{"formula": "SiF₃N(CH₃)₂/NbSi₂(101̄2) (Si-terminated)", "xc": "r2SCAN+rVV10//rev-vdW-DF2", "remark": "the same calculation in rev-vdW-DF2 missed its lab check", "adsorption energy (negative if bound) [eV]": -0.62, "formation energy (against CH4(g), NH3(g), SiH4(g), HF(g) and H2(g)) [eV]": -3.27}
{"formula": "amorphous Al2O3 with 7.2 OH per nm²", "case": "full inhibitor layer of pentanenitrile (bound by BuCN + H* → C5H10N*), 1.11 nm² cell, 4.5 molecules per nm²", "xc": "rev-vdW-DF2//r2SCAN+rVV10", "remark": "r2SCAN+rVV10 missed its lab check on layers' densities and losses; one patch of a glass that a learned potential made; sensitive to the site; the slab has a lower form; this layer may not form", "mean reaction energy per molecule [eV]": -1.03, "reaction energy of putting back the most weakly held molecule [eV]": -0.69}